{"formula": "Ti5Si3 (pentatitanium trisilicide)", "sg": "P6_3/mcm", "case": "Na in an interstitial position", "xc": "r2SCAN meta-GGA", "magnetic moment of Na [μB]": 0.0, "relaxation volume [Å³]": 17.6, "shortest Na-Ti distance [Å]": 2.55, "shortest Na-Si distance [Å]": 3.14}